Compound  Space group  System  Method  Result  experiment
YAuCu  I4mm  -  r2SCAN-L  DOS near E<sub>F</sub> (about ±0.2 eV) 0.380 states/eV per atom; ⟨v<sub>F</sub>⟩ 6.099 10⁵ m/s  -
Ni2AuIn3  Cmmm  -  DFT-PBEsol  DOS near E<sub>F</sub> (about ±0.2 eV) 0.500 states/eV per atom; shear modulus (VRH average) 45.09 GPa; Young's modulus E in the Hill approximation 119.3 GPa; direction-averaged ω<sub>p</sub> 5.135 eV; ρ<sub>0λ</sub> averaged over transport directions 12.13 10⁻¹⁶ Ω m²; Poisson's ratio ν<sub>H</sub> in the Hill approximation 0.323  -
La<sub>2</sub>AuGe  Fm-3m  in the unit cell of La<sub>2</sub>ZnGe  mBEEF  DOS near E<sub>F</sub> (about ±0.2 eV) 1.229 states/eV per atom; ⟨v<sub>F</sub>⟩ 2.532 10⁵ m/s  -
Mn2Co3Al  Cmmm  +2.25% biaxial strain in the (100) plane  DFT-r2SCAN  DOS near E<sub>F</sub> (about ±0.2 eV) 0.499 states/eV per atom; spin polarization near the Fermi level 38.28 %; highest spin moment of any atom 3.083 μB; total energy per atom referenced to zero strain 14.54 meV per atom; average in-plane stress (tensile positive) 8.525 GPa  -
PdNO<sub>2</sub>Cl<sub>6</sub>  Cmmm  under 1.5 GPa  HSE06+D3(BJ)  DOS near E<sub>F</sub> (about ±0.2 eV) 0.194 states/eV per atom; spin polarization near the Fermi level -99.35 %; highest spin moment of any atom 0.172 μB  -
CuGeSbTe  R3m  -  v2-sregTM  DOS near E<sub>F</sub> (about ±0.2 eV) 0.197 states/eV per atom; ⟨v<sub>F</sub>⟩ 4.870 10⁵ m/s  -
awaruite (Ni<sub>3</sub>Fe)  -  uniaxially strained by -1% along [110]  DFT-HSE06  DOS near E<sub>F</sub> (about ±0.2 eV) 0.178 states/eV per atom; spin polarization near the Fermi level 23.98 %; highest spin moment of any atom 3.568 μB; total energy per atom referenced to zero strain 1.069 meV per atom; uniaxial stress σ (positive in tension) -2.916 GPa  unstrained Ni3Fe (Cu3Au type (L1_2), Pm-3m): ordered moment 2.97 μB (for Fe, 298 K, neutron diffraction and magnetization)
In<sub>2</sub>SnSb  R3m  -  MS1  DOS near E<sub>F</sub> (about ±0.2 eV) 0.444 states/eV per atom; ⟨v<sub>F</sub>⟩ 8.238 10⁵ m/s  -
Sc<sub>2</sub>MoAl<sub>5</sub>  I4mm  -  DFT-r2SCAN  DOS near E<sub>F</sub> (about ±0.2 eV) 0.432 states/eV per atom  -
Y<sub>2</sub>PtGa<sub>3</sub>  Cm  -  WC  DOS near E<sub>F</sub> (about ±0.2 eV) 0.461 states/eV per atom  -
Zr<sub>3</sub>Zn<sub>2</sub>In  P4/mmm  -  DFT (LDA)  DOS near E<sub>F</sub> (about ±0.2 eV) 0.839 states/eV per atom  -
ZrNi2Cu3  P6/mmm  -  HSE03  DOS near E<sub>F</sub> (about ±0.2 eV) 0.424 states/eV per atom  -
HfReSi  P-62m  -  WC  DOS near E<sub>F</sub> (about ±0.2 eV) 0.265 states/eV per atom  -
MgZrPd<sub>2</sub>  P4/mmm  -  DFT-PBEsol  DOS near E<sub>F</sub> (about ±0.2 eV) 0.745 states/eV per atom; ⟨v<sub>F</sub>⟩ 4.056 10⁵ m/s; direction-averaged ω<sub>p</sub> 5.516 eV; ω<sub>p</sub> (basal plane) 5.183 eV; c-axis unscreened plasma energy 6.129 eV; ρ<sub>0λ</sub> averaged over transport directions 9.030 10⁻¹⁶ Ω m²  -
ZrVCu<sub>2</sub>Ge<sub>4</sub>  P4mm  in the unit cell of NbVCu<sub>2</sub>Ge<sub>4</sub>  HSE12  DOS near E<sub>F</sub> (about ±0.2 eV) 0.116 states/eV per atom  -
Zr<sub>2</sub>Ti<sub>3</sub>VO<sub>2</sub>  Imm2  uniaxially strained by -2.4% along [010]  HSE12s  DOS near E<sub>F</sub> (about ±0.2 eV) 0.450 states/eV per atom  -
HfSnSe<sub>4</sub>  C2/m  -  DFT-r2SCAN  DOS near E<sub>F</sub> (about ±0.2 eV) 0.157 states/eV per atom  -
AuGaO<sub>2</sub>  R-3m  -  DFT-PBEsol  DOS near E<sub>F</sub> (about ±0.2 eV) 0.087 states/eV per atom; shear modulus (VRH average) 58.65 GPa; Young's modulus E in the Hill approximation 158.2 GPa; c<sub>11</sub> 255.4 GPa; c<sub>12</sub> 102.8 GPa; c<sub>13</sub> 114.0 GPa  -
BaAgSn  P4/nmm  -  PBEsol+D3(BJ)  DOS near E<sub>F</sub> (about ±0.2 eV) 0.725 states/eV per atom  -
SrIrZn  P-6m2  -  AM05  DOS near E<sub>F</sub> (about ±0.2 eV) 0.358 states/eV per atom; ⟨v<sub>F</sub>⟩ 6.322 10⁵ m/s  -
Cu<sub>2</sub>GeTe<sub>3</sub> (copper germanium telluride)  Imm2  ε<sub>biax</sub> = +2% in the (010) plane, all other strains zero  r2SCAN-L  DOS near E<sub>F</sub> (about ±0.2 eV) 0.204 states/eV per atom  -
La<sub>4</sub>PtIn<sub>3</sub>  Pmm2  in the unit cell of La<sub>4</sub>NiIn<sub>3</sub>  DFT-r2SCAN  DOS near E<sub>F</sub> (about ±0.2 eV) 0.807 states/eV per atom  -
LiYSe2  P4/mmm  on the lattice of LiYS2  vdW-DF3-opt1  DOS near E<sub>F</sub> (about ±0.2 eV) 0.123 states/eV per atom  -
Ta<sub>3</sub>Sn  Pm-3n  uniaxially strained by -0.5% along [111]  DFT-r2SCAN  DOS near E<sub>F</sub> (about ±0.2 eV) 1.116 states/eV per atom  -
BaCa<sub>2</sub>LaIr  P4/mmm  -  optB88-vdW  DOS near E<sub>F</sub> (about ±0.2 eV) 0.812 states/eV per atom  -
WAs<sub>2</sub> (tungsten diarsenide)  C2/m  ε<sub>biax</sub> = +2.4% in the (010) plane, all other strains zero  DFT-PBEsol  DOS near E<sub>F</sub> (about ±0.2 eV) 0.435 states/eV per atom; total energy per atom referenced to zero strain 23.59 meV per atom; average in-plane stress (tensile positive) 8.640 GPa  -
V<sub>2</sub>O  P-3m1  -  revTPSS  DOS near E<sub>F</sub> (about ±0.2 eV) 0.671 states/eV per atom; ⟨v<sub>F</sub>⟩ 2.525 10⁵ m/s  -
Z phase (TaCrN)  -  +1% equibiaxial strain in (100)  HISS  DOS near E<sub>F</sub> (about ±0.2 eV) 0.267 states/eV per atom; total energy per atom referenced to zero strain 4.449 meV per atom; average in-plane stress (tensile positive) 6.518 GPa  -
NbMoSeTe3  P3m1  -1.5% biaxial strain in the (0001) plane  DFT-HSE06  DOS near E<sub>F</sub> (about ±0.2 eV) 0.133 states/eV per atom; spin polarization near the Fermi level -50.78 %; highest spin moment of any atom 0.574 μB  -
Sr2Cd4AlInSi2  C2  -  DFT (LDA)  DOS near E<sub>F</sub> (about ±0.2 eV) 0.234 states/eV per atom  -
TaWCN  Pmm2  -  r2SCAN+SOC  DOS near E<sub>F</sub> (about ±0.2 eV) 0.062 states/eV per atom  -
Ba<sub>4</sub>SnP  P4/mmm  in the unit cell of Sr<sub>4</sub>SnP  DFT-PBEsol  DOS near E<sub>F</sub> (about ±0.2 eV) 0.704 states/eV per atom; direction-averaged ω<sub>p</sub> 2.258 eV; ω<sub>p</sub> (basal plane) 2.217 eV; c-axis unscreened plasma energy 2.336 eV; ρ<sub>0λ</sub> averaged over transport directions 29.25 10⁻¹⁶ Ω m²; (ρλ)_ab 29.21 10⁻¹⁶ Ω m²  -